Computed values

At the r²SCAN level, the growth-type intrinsic stacking fault (I1) on (0001) in Os (No. 194) (in-plane biaxial strain of +2% (positive = tensile)) (remark: rough) shows a dilatation normal to the fault plane of 0.04 Å.
According to ωB97M-V//ωB97X-D3(BJ), the gas-phase dissociation GaCl3(PMe3)⁻ → GaCl2(PMe3) + Cl⁻ (remark: not checked against measurements) has a dissociation energy at 0 K of 1.51 eV.
At the HISS level, an O monovacancy close to the am-Al2O3/beta-Ga2O3(-201) heterointerface (1.1 Å into the β-Ga2O3 from interface 1, total charge +1, reaction: H in the O vacancy → the vacancy + H on a nearby anion) (remark: one path at one site in one model; not checked against measurements) shows a forward energy barrier of 1.76 eV.
At the r2SCAN+rVV10//rev-vdW-DF2 level, the reaction Ru(CH2CHCHCH)* → Ru* + CH2CHCHCH* on Ru(10-11) (remark: this method puts whole depositions too far uphill) shows a ΔE_r (each adsorbed species calculated separately) of -0.10 eV.
At the HSE06 level, a Si dangling bond (backed by two Ge and one Si) with Al in place of the Si near the interface of HfO2/SiO2 on Si0.75Ge0.25(001) strained to Si (d = 0.6 Å from interface 4 into Si0.75Ge0.25, lower Si0.75Ge0.25(001)/SiO2 interface) (remark: one site in one model; the defect moves or rebonds away from this site; this method missed its lab check) shows a Fermi level position above the Si0.75Ge0.25 VBM where the stable charge state changes between 0 and -2 of 0.32 eV.
According to PBEsol on r2SCAN+rVV10 geometries, a freestanding ZrO2 membrane with (211) faces and 5 cation layers, derived from the antipolar orthorhombic Pbca polymorph (hkl relative to a 10.1 Å × 5.3 Å × 5.1 Å cell, unpassivated) (remark: not checked against measurements) has a surface energy (mean of both faces) of 1.19 J m⁻², an E − E(bulk monoclinic P21/c) of 380.0 meV per cation, a bulk energy of the parent phase with respect to monoclinic P21/c bulk of 41.0 meV per cation and an absolute difference in E_vac between the top and bottom surfaces of 0.00 eV.
At the RPBE level, the V adatom on Al/V-terminated D022 Al3V(112) (ideal, unreconstructed surface) (remark: not checked against measurements; its lowest form is V on Al's site plus Al adatom; uses lower magnetic states in which it wasn't relaxed; this ideal face wouldn't be stable in equilibrium) shows an effective formation energy E_f,eff at T = 300 °C, referenced to the stoichiometric bulk of 1.58 eV.
According to LAK ΔSCF on r2SCAN geometries, the metal atom (of those within 4 Å) whose 1s level changes most at an O vacancy (charge +2) in amorphous mixed oxide of indium, gallium and zinc in the atomic proportions 1:2:1 (remark: not checked against measurements; a learned potential made the glass; some sites include a lasting rearrangement of the glass) has a 1-standard-deviation spread of the Ga 2p XPS chemical shift over the 7 sites at which that atom is gallium of 0.33 eV, a 1-standard-deviation spread of the In 3d XPS chemical shift over the 4 sites at which that atom is indium of 0.43 eV and a 1-standard-deviation spread of the Zn 2p XPS chemical shift over the 5 sites at which that atom is zinc of 0.47 eV.
According to ωB97M-V//ωB97X-D3(BJ), the gas-phase dissociative ionization e⁻ + GeCl2I2 → GeClI2 + Cl⁺ + 2 e⁻ (remark: not checked against measurements) has an E_th (thermochemical, 0 K) of 16.56 eV.
At the harmonic transition-state theory on optB88-vdW//rev-vdW-DF2 level, the reaction CH3CHC* → CH2CHC* + H* on Si-terminated tetragonal MoSi2(112) (remark: the same calculation in rev-vdW-DF2 missed its lab check on barriers; the surface itself rearranges) shows a log10 of the forward rate constant in s⁻¹ at 200 °C of 7.7, a log10 of the forward rate constant in s⁻¹ at 300 °C of 8.6 and a log10 of the forward rate constant in s⁻¹ at 400 °C of 9.3.
According to HISS, Te on O's site in beta-Ga2O3 (C2/m) (on the O site with 4 Ga neighbours at a mean 2.01 Å, net spin 0 μB at charge +6 and 1 μB at charge +5, in a metastable form at charge +5) (remark: it has rearranged away from the named sites; the same atoms are lower as another defect; one charge is never the lowest (negative U); an unsure charge correction; one vibration describes it poorly; the host also self-traps holes; such barriers missed their lab check, and real ones can be far lower) has a classical barrier to hole trapping by the defect in charge state +5, from configuration-coordinate curves of 0.07 eV.
At the r2SCAN ΔSCF on HSE06 geometries level, a Si atom (bonded to 3 O at 1.63 to 1.66 Å and 1 Si at 2.42 Å; 0.0 Å from the defect's centre; at the interface) at a Si dangling bond (backed by two O and one Si) (charge +1; at the interface) in a stack of SiO2 on Si(001) (model 2) (remark: atoms' shifts narrowly missed their lab check; one small model of the interface; the defect has rebonded away from its first site; the frozen core made Si's shifts 12% too large in test molecules) shows a XPS binding-energy shift of Si 2p from the same atom's defect-free value of 0.97 eV.